Calculated properties

| compound | system | functional | remark | harmonic wavenumber [cm-1] |
|---|---|---|---|---|
| a-SiO2 with 4.1 surface OH sites per nm² | band of the umbrella of CH3 bonded to C (mixed with the wag of CH2 bonded to C and N; one mode per cell) at the reacting site after the step O-H* + (O)2Hf(NEtMe)2* → (O)3Hf(NEtMe)* + HNEtMe (earlier: Hf(NEtMe)4 binds at O-H and loses NEtMe as HNEtMe, then the grafted group loses NEtMe as HNEtMe to another O-H), 1.5 nm² cell | rev-vdW-DF2 | such values missed their lab check in r2SCAN+rVV10; one small patch, and a learned potential made the glass; the product may have lower forms | 1353 |